Computed values

## LiCo6Ge6 [P6/mmm]
DFT-r2SCAN results
bulk modulus: 172 GPa

## Rh2ZrGa [#139]
DFT-r2SCAN results
resistivity times mean free path along worst axis: 97.6 ×10⁻¹⁶ Ω m²

## Co3TeO6 [#146]
r2SCAN+U results
elastic constant (C11): 289 GPa
elastic constant (C12): 151 GPa
elastic constant (C13): 107 GPa
elastic constant (C33): 239 GPa
elastic constant (C44): 53.3 GPa
elastic constant (C14): 12.1 GPa

## GaSbO4 [#109]
DFT-r2SCAN results
energy above hull: 0.0 meV/atom
cohesive energy: 4.59 eV/atom
density: 6.58 g/cm³
formation energy with spin-orbit coupling: -1.790 eV/atom
expt.: GaSbO4 (tetragonal, P42/mnm): density 6.57 g/cm³ (powder, from lattice parameters, X-ray density)